r2SCAN meta-GGA gives Co on Al's site at the superlattice intrinsic stacking fault on (111) in Al3Sc (space group Pm-3m) (with a shift of 1/3[-1-12]) (remark: not checked against measurements) a segregation energy at the site closest to the fault plane (negative = bound) of -0.241 eV and a Δγ per 1% of sites (dilute random solution estimate) of -7.8 mJ/m².
PBEsol ΔSCF on r2SCAN+rVV10 geometries predicts that a C atom (bonded to 3 H and N; one of 2 alike) of intact adsorbed HNMe2 on dehydrated amorphous SiO<sub>2</sub> with strained, exposed Si sites and 1.4 free OH/nm² (coverage 0.69 × 10¹⁴ cm⁻²) (remark: not checked against measurements; one small patch, and a learned potential made the glass; the surface is metastable, as it has a lower form) has a core-level C 1s binding-energy shift (relative to C bonded to 3 H and N in gaseous HNMe2) of 1.06 eV.
r2SCAN+rVV10 predicts that RuO4 adsorbed on amorphous Al2O3 with 7.2 F per nm² (1.11 nm² cell) (remark: not checked against measurements; one patch of a glass that a learned potential made; the slab has a lower form) has a molecular adsorption energy, E(surface + molecule) − E(surface) − E(molecule) of -0.94 eV.
HSE06 hybrid DFT gives O in place of N in the a-HfO<sub>2</sub> stack between TiN(111) electrodes, with an added 5.2 O/nm² (electrode site coordinated to 6 Ti, 1.1 Å in from interface 1, density per area 8.6×10¹³ cm⁻²) (remark: one site in one model; run without spin) a Bader effective charge of the O atom (negative = electrons gained) of -1.52 e.
harmonic transition-state theory on RPBE//rev-vdW-DF2 predicts that the reaction HCOOH* + F* → HCOO* + HF* on Ir(111) precovered with 11.6 F per nm² (1.03 nm² cell) (remark: only an estimate, as no saddle converged; may be too fast, as any rise to the separated fragments isn't counted) has a log10 of the forward rate coefficient in s⁻¹ per surface site at 200 °C, for unit coverages of the reactants of 7.0, a log10 of the forward rate coefficient in s⁻¹ per surface site at 300 °C, for unit coverages of the reactants of 8.2 and a log10 of the forward rate coefficient in s⁻¹ per surface site at 400 °C, for unit coverages of the reactants of 9.0.
PBEsol on r2SCAN+rVV10 geometries gives a freestanding (011)-oriented HfO<sub>2</sub> thin film 5 cation layers thick, cut from the ferroelectric orthorhombic Pca2_1 phase (bare slab, polar direction along c) (remark: not checked against measurements) an energy of the uncleaved crystal above the bulk monoclinic phase (space group P21/c) of 60.0 meV per cation and an electron potential energy in vacuum outside the positive polar surface minus that outside the negative one of -1.41 eV.
r2SCAN+rVV10 gives the reaction Si-H + H2 → Si-H + H2 of one molecule with one Si-H bond in hydrogenated amorphous SiC with 42 atomic percent hydrogen (simulated as Si<sub>40</sub>C<sub>44</sub>H<sub>60</sub>) (lowest of all such bonds tested) (remark: this method missed its lab check on reaction energies; the glass is a bond-switching model; an exchange, so it measures only a rearrangement of the glass) an energy change on reaction (starting from the free gas and the empty glass, by-product lost to the gas phase, negative if energetically favoured) of 0.00 eV.
r2SCAN meta-GGA gives an Au dopant on a Si site (Au<sub>Si</sub>) in β-Si<sub>3</sub>N<sub>4</sub> (space group P6<sub>3</sub>/m) (spin-polarized, total moment 2 μB at charge state +1 and 1 μB at charge state 0) (remark: the spin is unsure; from an extrapolated curve; such values missed their lab check) a structural relaxation energy of the q = +1 state from the atomic positions of the q = 0 state of 0.36 eV and a Huang–Rhys S of the final charge state +1 after a vertical transition at the geometry of charge state 0 of 5.8.
HSE06 hybrid DFT gives wurtzite GaN co-doped with Mg (12.5% of cation sites) and Ti (12.5% of cation sites) (stress-free, Ga<sub>36</sub>Mg<sub>6</sub>Ti<sub>6</sub>N<sub>48</sub> SQS supercell, one configuration, monodomain) (remark: not checked against measurements) a piezoelectric modulus e<sub>33</sub> of 1.04 C/m², a piezoelectric modulus e<sub>31</sub> of -0.40 C/m², a piezoelectric modulus e<sub>15</sub> of -0.22 C/m² and an effective piezoelectric stress coefficient e<sub>31</sub>,f of a clamped film of -0.76 C/m².
r2SCAN+rVV10//rev-vdW-DF2 gives Rh(CH3C(O)CHC(CH2)O)(acac)2 adsorbed on Rh(111) precovered with 15.9 Si per nm² (1.57 nm² cell, acac: acetylacetonate) (remark: the same calculation in rev-vdW-DF2 missed its lab check on clean surfaces; the slab's lower magnetic state isn't used; it binds differently on the clean surface) a shift in adsorption energy vs. the clean surface (positive if weaker) of 1.05 eV.
DFT-LDA gives strontium and tin co-doped zinc blende GaN, 8.33 at.% Sr and 8.33 at.% Sn on the cation sublattice (relaxed lattice parameters and positions (zero stress), one Ga<sub>40</sub>Sr<sub>4</sub>Sn<sub>4</sub>N<sub>48</sub> SQS, no configurational averaging) (remark: not checked against measurements) an a-axis lattice parameter of 4.572 Å.
r2SCAN+rVV10 predicts that the reaction HfCp(NMe2)3 → C11H22HfN3* + H* (by C-H scission; HfCp(NMe2)3 = (cyclopentadienyl)tris(dimethylamido)hafnium) on bare Co(0001) (0.84 nm² cell) (remark: not checked against measurements) has a reaction energy with the products still adsorbed, referenced to the separated reactants of -1.78 eV.
ωB97M-V//r2SCAN+rVV10 gives the etch step *In + *PH + HF(g) + HF(g) → *In-F + *PH-H + HF(g) (HF splitting its H-F bond over In and PH, with a second HF as the proton's relay) on InP(100)-(2×2), ending in P dimers with one H each (surface area of 1.39 nm² per cell) (remark: not checked against measurements) an E<sub>a</sub> from the adsorbed state of 0.85 eV, an E<sub>TS</sub> relative to the separated reactants of -0.06 eV and an E<sub>TS</sub> − E<sub>intermediate</sub> for the reverse step of 1.00 eV.
ωB97M-V/C-PCM//B3LYP-D4 gives the aqueous cleavage of the Si-O bond of Si-OH at a corner of the cage Si4O6, whose other corners bear H (a cluster model of SiO2) by H3PO4 (3 additional explicit H₂O, etchant at 1 mol L⁻¹, alternative pathway (associative) rather than the lowest found) (remark: this method missed its lab check) a Δ‡G at 25 °C (greatest increase from the reactants or any preceding local minimum) of 48.0 kJ mol⁻¹.
ωB97M-V/SMD//B3LYP-D4 gives the aqueous cleavage of the Si-Si bond of Si(OH)-Si at a corner of a ten-atom cage cut from silicon and capped with H, as on a (111) face (a cluster model of silicon) by F⁻ (3 further explicit waters, etchant at 1 mol/L, associative path) (remark: this method missed its lab check; no saddle was found, so a constrained structure stands in for it) an electronic energy change from the separated reactants to the second transition state, in which the Si–Si bond is cleaved of -15.4 kJ mol⁻¹.
r2SCAN+rVV10 gives P_N at the 180° domain wall parallel to (10-10) in hexagonal wurtzite GaN (zigzag inversion domain boundary (IDB*), charge state q = 0, one defect per 99 Å² of wall) (remark: not checked against measurements) an E<sub>b</sub> to the domain wall (positive if attractive) of 0.018 eV and an abs(ΔE) between the two domains of 0.000 eV.
r2SCAN meta-GGA predicts that SiC (polytype 3C, space group F-43m, dopant In, C-site dopant occupancy 3.7%, concentration 1.8×10²¹ cm⁻³) (periodically repeated neutral dopants, lattice constants fixed at the undoped r2SCAN values, no SOC) (remark: not checked against measurements) has a doping-induced shift of the lowest level of the split valence band edge (majority spin) of -0.256 eV, a spectral weight (SW) of the lowest-energy majority-spin level arising from VBM splitting of 79 %, a ΔE on doping, 2nd-lowest split VBM level (majority spin) of 2.025 eV and a VBM spectral weight in the second lowest of its split levels (majority spin) of 10 %.
rev-vdW-DF2 gives a cyclo[C(CH<sub>2</sub>CH<sub>3</sub>)CH<sub>2</sub>CH<sub>2</sub>CH<sub>2</sub>CH<sub>2</sub>] adsorbate on IrSi(011) with Si termination (axes b < a < c) a nearest surface Si distance from adsorbate C of 1.96 Å and a maximum C-C bond length within the adsorbate of 1.57 Å.
PBE0-D3(BJ)/SMD//B3LYP-D4 gives aqueous-phase scission of the silicon–germanium bond in Si(GeH<sub>3</sub>)F<sub>2</sub>-GeH<sub>3</sub> (a molecular model for SiGe) by the HF<sub>2</sub>⁻ ion (associative attack at 1 molar etchant, with 3 more water molecules included explicitly) (remark: this method missed its lab check) a G<sub>rel</sub> of the reactant complex (RC) at 25 °C, with the infinitely separated reactants set to zero of 29.1 kJ mol⁻¹, a Gibbs free energy of the first intermediate (adduct) relative to the separated reactants at 25 °C of 8.7 kJ mol⁻¹, a Gibbs free energy of TS2 (Si–F bond formation with H transfer) relative to the separated reactants at 25 °C of 43.0 kJ mol⁻¹, a free energy of intermediate 2 (an adduct) with respect to the isolated reactants at 25 °C of 22.8 kJ mol⁻¹, a Gibbs free energy of TS3 (Si-Ge bond cleavage) relative to the separated reactants at 25 °C of 45.9 kJ mol⁻¹ and a Gibbs energy at 25 °C of the third reaction intermediate (bond broken, new group bonded to the center) minus that of the separated reactants of 11.6 kJ mol⁻¹.
RPBE//r2SCAN+rVV10 gives the etch step (*Si)3SiF + CF3(g) → (*Si)2SiF(CF3) + *Si• (CF3• breaking the Si-Si back bond) on Si(111):F with one F per top Si (surface area of 1.15 nm² per cell) (remark: r2SCAN+rVV10 missed its lab check on barriers; its electronic state is in doubt; semilocal DFT tends to lower or remove radicals' barriers) an E<sub>TS</sub> − E<sub>intermediate</sub> for the reverse step of 0.81 eV.
r2SCAN+rVV10 gives tricarbonyl(trimethylenemethane)ruthenium adsorbed on a full inhibitor layer of pivalic acid (bound by tBuCOOH → C5H9O2* + ½ H2; 3.8 per nm²), less one molecule per cell, on bare (0001) face of ruthenium (A = 1.57 nm² per cell) (remark: not checked against measurements; it binds more strongly between the inhibitors) a molecular adsorption energy, E(surface + molecule) − E(surface) − E(molecule) of -0.56 eV.
r2SCAN meta-GGA gives an O atom (bonded to 1 In, 1 Ga and 2 Zn; 2.98 Å from the defect) at an O vacancy holding one H (charge +1; as H on metal; the missing O was bonded to 1 In, 1 Ga and 2 Zn; nearest metals Zn at 1.7 Å, Zn at 1.9 Å, Ga at 2.2 Å, In at 2.5 Å and Zn at 3.1 Å) in amorphous InGaZnO4 of low density (4.75 g/cm³) (remark: not checked against measurements; a learned potential made the glass; without the cell's charged background, about 0.2 eV higher per unit of positive charge; with the core hole its sign may differ) an initial-state O 1s core-level binding energy shift relative to the O average in the defect-free film of 0.31 eV and an initial-state O 1s core-level shift (CLS) from the same atom's binding energy in the pristine structure of -0.01 eV.
collision-limit rate theory on r2SCAN-D4//ωB97X-D3(BJ) gives the gas-phase oxidative addition CoCp(CO) + HI → CoHCpI(CO) (remark: the same calculation in ωB97M-V missed its lab check on rates; no saddle was found, and the real rate may be far lower; needs a change of spin, so may be far slower; may be far slower at low pressure) a base-10 logarithm of an upper bound to the singlet-path bimolecular rate constant in cm³ molecule⁻¹ s⁻¹ at 100 °C in the high-pressure limit of -9.6, a base-10 logarithm of an upper bound to the singlet-path bimolecular rate constant in cm³ molecule⁻¹ s⁻¹ at 200 °C in the high-pressure limit of -9.5, a base-10 logarithm of an upper bound to the singlet-path bimolecular rate constant in cm³ molecule⁻¹ s⁻¹ at 300 °C in the high-pressure limit of -9.5 and a base-10 logarithm of an upper bound to the singlet-path bimolecular rate constant in cm³ molecule⁻¹ s⁻¹ at 400 °C in the high-pressure limit of -9.4.
PBEsol on HSE06 geometries gives a substitutional Cu impurity (Cu<sub>C</sub>) in cubic C (space group Fd-3m) (charge +1, spin 1, about C3v symmetry, nucleus: Cu with 7 C at 1.79 to 2.48 Å, part of the defect and with the most spin) (remark: not checked against measurements) a ⁶³Cu quadrupole coupling constant C<sub>Q</sub> of -82.7 MHz.
r2SCAN meta-GGA gives orthorhombic ScPtGe (space group Pnma) (r²SCAN geometry, b < a < c setting) a ρ₀λ product along a (constant mean free path approximation) of 20.9 ×10⁻¹⁶ Ω m², a ρ₀λ product along b (constant mean free path approximation) of 11.4 ×10⁻¹⁶ Ω m², a c-axis ρ₀λ figure of merit in the constant-mean-free-path approximation of 29.0 ×10⁻¹⁶ Ω m² and a ρλ product (constant mean free path, from the direction-averaged conductivity) of 17.6 ×10⁻¹⁶ Ω m².
B2GP-PLYP-D3(BJ)//ωB97X-D3(BJ) predicts that the reaction MoO<sub>2</sub>Cl<sub>2</sub>(OH<sub>2</sub>)(g) → MoOCl<sub>2</sub>(OH<sub>2</sub>)(g) + O(g) (remark: not checked against measurements) has a 0 K bond dissociation energy of 6.02 eV.
ωB97X-D3(BJ) gives the TS for the gas-phase reaction of H<sub>2</sub>O with SiH(NH<sub>2</sub>)<sub>3</sub> to give H<sub>2</sub> and Si(OH)(NH<sub>2</sub>)<sub>3</sub> (singlet path; second reactant: a molecular model of a hydride on nitride; surface modeled: silicon nitride) a breaking hydrogen–oxygen bond distance of 1.11 Å, a Mayer bond order of the breaking H–O bond of 0.57, a breaking silicon–hydrogen bond distance of 1.79 Å, a Mayer bond order of the breaking Si–H bond of 0.52, a forming H–H bond length of 1.17 Å and a Mayer bond order (MBO) of the H–H bond being formed of 0.36.
HSE06 + transition-state theory with r2SCAN prefactors gives an O vacancy in amorphous In-Ga-Zn oxide (In:Ga:Zn = 3:1:2) (remark: a learned potential made the glass; not checked against measurements) a SD over samples of the activation energy for defect diffusion (charge +2, 100–400 °C) of 0.24 eV.
RPBE//rev-vdW-DF2 gives scission of surface-bound Mo(CH<sub>3</sub>)I<sub>3</sub> into surface-bound MoI<sub>3</sub> and CH<sub>3</sub> on Mo(110) (remark: DFT didn't follow the whole path; the saddle is mainly another motion than the bond's breaking; further bonds break past the saddle) an activation energy from the adsorbed reactant of 0.53 eV.
DFT (PBEsol) predicts that tetragonal (P42/nmc) Hf0.5Zr0.5O2 with Al on 6.25% of the cation sites and compensating vacancies on 1.56% of the O sites (clamped to the polar phase's (001) plane at +1% biaxial strain, in its own lowest orientation, one quasi-random Hf15Zr15Al2O63 cell) (remark: not checked against measurements; the tetragonal cell is distorted, and is tetragonal only on average) has a smallest pseudocubic lattice constant of 5.055 Å, a pseudocubic lattice parameter b<sub>pc</sub>, with a<sub>pc</sub> ≤ b<sub>pc</sub> ≤ c<sub>pc</sub> of 5.065 Å and a longest pseudocubic axis of 5.283 Å.
r2SCAN-D4//ωB97X-D3(BJ) gives gaseous SnMe3(NH2) (name: amidotrimethyltin) (remark: not checked against measurements) a vertical ionization potential of 8.43 eV and an adiabatic ionization energy of 7.94 eV.
harmonic transition-state theory on rev-vdW-DF2 gives SiClI(ads) → SiCl(ads) + I(ads) on hexagonal MoSi<sub>2</sub>(10-11) (Si termination) (remark: this method missed its lab check on barriers; the surface itself rearranges; the saddle has no imaginary mode on a rigid slab; the barrier may be too low, as DFT didn't follow the whole path) a log10 k<sub>fwd</sub> (s⁻¹) at 200 °C of 9.2, a log10 k<sub>fwd</sub> (s⁻¹) at 300 °C of 9.8, a log10 k<sub>fwd</sub> (s⁻¹) at 400 °C of 10.2 and a log10 of the reverse reaction rate per site in s⁻¹ at unit coverages and 300 °C of 4.9.